Computed values

| formula | space group | system | method | remark | result |
|---|---|---|---|---|---|
| cubic scandia | Ia-3 | Siᵢ defect | r²SCAN with HSE06 band edges | a lower state may be missing; the host's gap may be too narrow | (0/2+) charge transition level above the VBM 4.46 eV; (0/2+) charge transition level below the CBM 1.24 eV |
| amorphous InGaZnO4 of low density (5.53 g/cm³) | - | In atom (neighbours O at 2.08, 2.12, 2.15, 2.22 and 2.31 Å; H at 1.91 Å; nearest metal Zn at 3.12 Å; 1.91 Å from the defect) at an O vacancy holding two H (charge +2; as one H on metal and a hydroxyl; the missing O was bonded to 4 In; nearest metals In at 2.3 Å, In at 2.3 Å, In at 2.3 Å, In at 2.6 Å and Ga at 3.6 Å) | r²SCAN | such values missed their lab check, which had only other elements; a learned potential made the glass | ¹¹⁵In C_Q -178 MHz; quadrupolar asymmetry parameter η_Q 0.51 |
| disilicon dinitride oxide | Cmc2₁ | (N_O + N_O) complex, charge 0, atom: Si with 4 N at 1.70 to 1.74 Å, 1.7 Å from the defect | r²SCAN ΔSCF | such values missed their lab check; the frozen core may make Si's shifts 10 to 20% too large | Si 2p core-level shift (CLS) referenced to the ideal bulk crystal -0.45 eV; initial-state Si 2p binding-energy shift with respect to the pristine crystal -0.29 eV; final-state contribution to the Si 2p core-level shift relative to the perfect crystal -0.16 eV |
| substitutional aluminum (Al_In) near the interface in an amorphous Al₂O₃-on-In₃GaZn₂O₈ stack, both layers amorphous | - | 0.1 angstroms inside the Al₂O₃ (amorphous) from interface 1 | HISS | one site in one model; the same calculation in HSE06 missed its lab check | defect level (+2/0) above E_V of a-In₃GaZn₂O₈ 1.51 eV |
| aluminum nitride | - | Oᵢ defect, lowest-energy configuration for each charge state | DD-r²SCAN | the same atoms are lower as another defect; not checked against measurements | minimum eigenvalue of the elastic dipole tensor P(q = +1), electron chemical potential at the VBM (positive for a defect that expands the host) 8.2 eV; middle of the three eigenvalues of the elastic dipole P, charge state q = +1, Fermi level pinned at the VBM, P > 0 for expansion 12.2 eV; P_max(q = +1, E_F = E_VBM), largest eigenvalue of the elastic dipole tensor (positive = expansion) 22.0 eV |
| otherwise clean GaAs(001)-β2(2×4) surface | - | reaction AsH3(g) + CH3* → AsH2* + CH4(g) (exchange with a surface group; the molecule's H atom bonds to the surface group's C atom, and the rest of the molecule stays on the surface) at a surface Ga atom at the trench's edge, next to an H-covered As atom, in-plane cell area 2.55 nm² | r²SCAN+rVV10 | not checked against measurements | activation barrier from the adsorbed state 1.37 eV; relative energy of the transition state (zero = separated reactants) 0.72 eV; E_a,rev (from adsorbed products) 1.24 eV |
| gaseous SiH2(SH) | - | name: dihydrido(sulfanyl)silicon | ωB97X-D3(BJ) | - | zero-point energy 0.680 eV; lowest vibrational frequency in the harmonic approximation 240 cm-1; max. harmonic vib. freq. 2755 cm-1 |
| amorphous In-Ga-Zn-O (In:Ga:Zn = 1:3:6) | - | Ga atom (neighbours O at 1.85, 1.92 and 1.92 Å; H at 1.56 Å; nearest metal Zn at 2.82 Å; 1.56 Å from the defect) at an O vacancy holding one H (charge -1; as H on metal; the missing O was bonded to 1 Ga and 3 Zn; nearest metals Ga at 1.7 Å, Zn at 2.0 Å, Zn at 2.7 Å, Zn at 3.1 Å and Zn at 3.2 Å) | r²SCAN ΔSCF | not checked against measurements; a learned potential made the glass; it may ionize in a larger cell; metals trap two of the electrons, and in HSE06 such forms are almost never as stable as charge +1; without the cell's charged background, about 0.2 eV higher per unit of positive charge | core-electron binding energy shift ΔCEBE of Ga 2p from the Ga mean in the defect-free film 0.26 eV |
| monoclinic hafnia | - | Wᵢ defect, charge +1, spin 1/2, about C1 symmetry, nucleus: Hf with 7 O at 2.07 to 2.31 Å and 1 W at 2.59 Å, 2.59 Å from the atom with the most spin | HSE | - | net unpaired spin inside the atomic Voronoi polyhedron 0.010 electrons; d-orbital spin population in the atom's PAW sphere 0.003 electrons |
| charge-compensated Eu-doped tetragonal Hf₀.₅Zr₀.₅O₂ (P42/nmc) with Eu on 6.25% of cation sites and vacancies on 1.56% of O sites | - | relaxed lattice parameters and positions (zero stress), one Hf₁₅Zr₁₅Eu₂O₆₃ SQS, no configurational averaging | r²SCAN+rVV10 | - | Eu effective coordination number 7.8; average bond length of Eu 2.362 Å; Hf effective coordination number 6.5; average bond length of Hf 2.132 Å; Zr effective coordination number 6.7; average bond length of Zr 2.152 Å |
| normal Si-Si bond close to the Si(001)/SiO₂ interface in model 3 | - | 1.6 Å into the Si from interface 1, total charge 0, reaction: Si-Si + H2O → Si-OH + H-Si | r²SCAN + harmonic transition-state theory | one path at one site in one model; may include a change elsewhere in the stack; only H's modes are counted; no tunnelling; not checked against measurements | forward H/D kinetic isotope effect at 125 °C 4.3; forward H/D kinetic isotope effect at 400 °C 2.5; hydrogen/deuterium rate ratio of the back reaction at 125 °C 1.8; hydrogen/deuterium rate ratio of the back reaction at 400 °C 1.6 |
| amorphous In-Ga-Zn oxide (In:Ga:Zn = 3:1:2) | - | O atom (bonded to 2 In and 1 Zn; 3.42 Å from the defect) at an O vacancy (charge 0; the missing O was bonded to 1 In, 2 Ga and 1 Zn; nearest metals In at 1.7 Å, Ga at 2.0 Å, Zn at 2.1 Å, Ga at 2.2 Å and In at 3.7 Å) | r²SCAN | not checked against measurements; a learned potential made the glass; it may ionize in a larger cell; with the core hole its sign may differ | initial-state O 1s core-level binding energy shift relative to the O average in the defect-free film -0.13 eV; initial-state chemical shift of the O 1s XPS binding energy from the same atom's defect-free value 0.19 eV |
| the gas-phase dissociative electron attachment e⁻ + InMe2(NH2) → InMe2 + NH2⁻ | - | - | CCSD(T)//ωB97X-D3(BJ) | not checked against measurements | thermodynamic threshold (T = 0 K) 2.59 eV |
| copper | Fm-3m | randomly placed Ru atoms on Cu sites, N_defects/N_sites = 2.9/100 | GGA-PBEsol | - | atomic RMSD from ideal lattice sites 0.02 Å; largest principal strain against the perfect crystal at equal volume (in any cell, uncertain by up to 2 points) 0.9 % |
| α-quartz SiO2(0001) with 9.7 geminal silanols per nm² | - | N atom (in C12H31N4W; bonded to C and W; N-C 1.45 Å, N-W 1.76 Å) of reacted W(NtBu)2(NMe2)2 (turned into C12H31N4W (with H from the slab, on O)), coverage 0.70 per nm² | PBEsol ΔSCF on r²SCAN+rVV10 geometries | not checked against measurements; other products may be lower | core-level N 1s binding-energy shift (relative to N bonded to C and W in gaseous W(NtBu)2(NMe2)2) 0.53 eV |
| indium arsenide | - | Liᵢ defect, defects of charge +1 at 1×10²⁰ cm⁻³, 300 K, single-mode relaxation time approximation, no scattering by free electrons or holes | r²SCAN + T-matrix and Boltzmann transport | this method missed its lab check on dopants that give free carriers; the defect's scattering is probably a little low; the host's gap nearly or wholly closes in this functional | ν at 50% cumulative κ_L 1.0 THz; MFP below which phonons contribute 50% of the lattice thermal conductivity 410 nm |
| polar orthorhombic (Pca21) Hf0.5Zr0.5O2 | - | (011) film at -3% biaxial strain, one quasi-random Hf16Zr16O64 cell, single domain, axis 1 the long one and 3 along the polarization as counted from fluorite | GGA-PBEsol | not checked against measurements | elastic constant C44 80 GPa; elastic constant C55 97 GPa; elastic constant C66 141 GPa |
| gaseous SbEtCl2 | - | name: dichloro(ethyl)antimony | ωB97M-V without VV10//ωB97X-D3(BJ) | - | permanent dipole moment 3.07 D |
| La on Ti's site in amorphous TiN | - | mean over sites | r²SCAN | not checked against measurements; a learned potential made the glass; sites were chosen for an easy hop of the host's atom | energy barrier for hopping into an adjacent Ti vacancy 0.78 eV |
| bare TiN(100) | - | inhibitor layer of pyridine (bound by pyridine → C5H4N* + ½ H2), 1.78 nm² cell | RPBE//r²SCAN+rVV10 | r2SCAN+rVV10 missed its lab check on layers' densities and losses; its electronic state is in doubt | ΔE_rxn per added molecule, 0 → 0.6 nm⁻² 0.19 eV; ΔE_rxn per added molecule, 0.6 → 1.1 nm⁻² 0.14 eV; ΔE_rxn per added molecule, 1.1 → 1.7 nm⁻² 0.60 eV; ΔE_rxn per added molecule, 1.7 → 2.2 nm⁻² 0.39 eV; ΔE_rxn per added molecule, 2.2 → 2.8 nm⁻² 0.44 eV; ΔE_rxn per added molecule, 2.8 → 3.4 nm⁻² 0.74 eV |
| gaseous CoF(OH) | - | name: fluoro(hydroxo)cobalt | ωB97M-V//ωB97X-D3(BJ) | not a one-electron transition, so may not be a spectrum's first strong band | weight of Co-centered 3d orbitals in the vertical-ionization hole orbital 97 %; root-mean-square orbital radius r_rms of the electron removed by vertical ionization 0.7 Å |
| gas-phase reaction Zn(NEtMe)2 + H2S → Zn(NEtMe)(SH) + HNEtMe | - | - | ωB97M(2)//PBE0-D3(BJ) | not checked against measurements; the reactants first form a complex; the barrier from the reactants' complex may be much higher | one-step activation enthalpy at 298 K relative to the separated reactants -11.4 kJ/mol |
| bare W(110) | - | ordered monolayer of the thiol C10H5F17S (R-SH → RS* + ½ H2, R = 1H,1H,2H,2H-perfluorodecyl), 2.36 molecules per nm², 1 per cell | rev-vdW-DF2 | this kind of calculation missed its lab check | monolayer thickness d between the uppermost atoms of the uncoated substrate and of the molecules, neglecting H 11.0 Å |
| 4H-SiC | P63mc | interstitial C next to interstitial C, 4H polytype, charge 0, Cs symmetry, local vibrational mode: the 2nd highest of 7, shared by the defect's C and C | r²SCAN | - | proportion of the vibrational mode's kinetic energy carried by one atom of the defect's carbon pair 0.41; fractional contribution to the mode's kinetic energy from the defect's other carbon atom 0.41; modal kinetic energy fraction (one C at 1.42 Å from the defect C) 0.09; modal kinetic energy fraction (one C at 1.44 Å from the defect C) 0.03; fractional contribution to the mode kinetic energy from a Si neighbour 1.71 Å away from the C of the defect 0.03; fractional contribution to the mode kinetic energy from a Si neighbour 1.75 Å away from the C of the defect 0.02 |
| an O vacancy near the interface of amorphous SiO2 on amorphous InGaZnO4 (model 2) | - | 5.7 Å into the amorphous SiO2 from interface 1 | HISS | one site in one model; shallow levels aren't counted | equilibrium charge state for E_F = E_VBM of a-InGaZnO₄ 2 e; charge state of lowest formation energy at the conduction band minimum of amorphous InGaZnO₄ 0.00 e |
| reaction MoCp(CO)2(NO)(g) + 11/3 O3(g) → Mo(s) + 7 CO2(g) + 5/2 H2(g) + 1/2 N2(g) | - | - | optB88-vdW//rev-vdW-DF2 | this method missed its lab check, putting depositions too far uphill | ΔE_el for the reaction -28.78 eV; Gibbs free energy of reaction at 200 °C and 1 bar partial pressure of each gas -32.16 eV; Gibbs free energy of reaction at 300 °C and 1 bar partial pressure of each gas -32.80 eV; Gibbs free energy of reaction at 400 °C and 1 bar partial pressure of each gas -33.45 eV |
| α-Al₂O₃ (0001) (hydroxylated, bridging OH: 15.3 nm⁻²) | - | Mo atom (in Cl4Mo; bonded to 4 Cl, and to O of the surface) of the adsorbed product of the step O-H* + MoCl5 → O-MoCl4* + HCl, 0.73 nm⁻² coverage | r²SCAN on r²SCAN+rVV10 geometries | the product may have lower forms | Bader atomic charge q(Mo) in the electronic ground state 2.18 e; ground-state μ_spin(Mo) 0.85 μB |
| rocksalt scandium arsenide | Fm-3m | DFT-r2SCAN optimised crystal structure | HSE06 + Boltzmann transport with a constant relaxation time | the same calculation in r2SCAN missed its lab check on Hall coefficients for a constant mean free path; the mean Hall coefficient's sign depends on the scattering that is assumed | ordinary low-field Hall coefficient R_H at 295 K (negative for electrons) 6.71 ×10⁻¹⁰ m³/C |
| NbC | Fm-3m | H trapped at a vacancy of C | r²SCAN+rVV10 on rescaled r²SCAN geometries | not checked against measurements | log10 of the vacancy concentration per host atom required to trap 50% of the H at 100 °C -29.0; log10 of the vacancy concentration per host atom required to trap 50% of the H at 400 °C -16.1; log10 of the vacancy concentration per host atom required to trap 50% of the H at 800 °C -10.1 |
| an O vacancy in amorphous Ga-Zn oxide (Ga:Zn = 1:2) | - | 156-atom sample no. 2 | DD-PBE0 + transition-state theory with r²SCAN prefactors | a learned potential made the glass; not checked against measurements; corrected for the glass's own relaxation | base-10 logarithm of the defect diffusivity in cm²/s at 100 °C in the +2 charge state -27.6; base-10 logarithm of the defect diffusivity in cm²/s at 200 °C in the +2 charge state -22.4; base-10 logarithm of the defect diffusivity in cm²/s at 300 °C in the +2 charge state -19.0; base-10 logarithm of the defect diffusivity in cm²/s at 400 °C in the +2 charge state -16.5 |
| indium nitride | P6₃mc | Ga on In's site at the inversion domain boundary of the type IDB* on (10-10), net charge 0 e | PBEsol on r²SCAN geometries | not checked against measurements | segregation energy at the site closest to the fault plane (negative = bound) -0.024 eV; ΔE_seg (most favorable site near the fault, negative = segregation favored) -0.075 eV |
| monoclinic gallium(III) oxide | - | W_Ga defect, charge +2, spin 1/2, on the Ga site with 6 O at a mean 2.00 Å, about Cs symmetry, nucleus: O with 2 Ga at 1.89 to 2.04 Å and 1 W at 1.93 Å, 1.93 Å from the atom with the most spin, mean of 2 alike | DD-PBE0 on HSE06 geometries | the sign means little, as η is near 1 | ¹⁷O quadrupolar coupling constant C_Q 2.43 MHz |